Task: estimate the MS-B86bl result for FeNi in Pm-3m (remark: doubtful: it includes the strain energy of another functional's geometry).
Answer: total energy with respect to the P42/mmc structure 126.7 meV per atom

Q: What does PBEsol+SOC give for AuTi$_2$V in P4/mmm (remark: doubtful: it includes the strain energy of another functional's geometry)?
A: The total energy with respect to the P42/mmc structure is 48.47 meV per atom.

Q: What does M06-SX give for PtS in Fm-3m (remark: doubtful: it includes the strain energy of another functional's geometry)?
A: The total energy with respect to the P42/mmc structure is 669.6 meV per atom.